| formula | space group | method | E_form [eV per atom] |
|---|---|---|---|
| Zr2CO | P4mm, no. 99 | vdW-DF2 | -1.84 |